Simulation summary

| Formula | Space group | Theory | Cell volume per atom [A^3/atom] |
|---|---|---|---|
| ordered MgSe0.5S0.5 | R-3m | r2SCAN | 19.0 |
| Ti2Ba3O7 | Fmm2 | HSE06 | 14.3 |